Simulation summary

Calculations on an O atom (bonded to 1 In and 2 Ga; 2.77 Å from the defect) at interstitial H (charge -1; as a hydroxyl; nearest metals Ga at 2.3 Å, Ga at 2.5 Å, In at 2.7 Å, In at 2.9 Å and Ga at 2.9 Å) in InGaZnO₄ quenched into the amorphous state at 3 K ps⁻¹ with HSE06 on r²SCAN geometries (remark: such values missed their lab check; a learned potential made the glass; it may ionize in a larger cell; metals trap two of the electrons, and in HSE06 such forms are almost never as stable as charge +1; includes a lasting rearrangement of the glass) yield a quadrupole coupling C_Q of ¹⁷O of 5.92 MHz.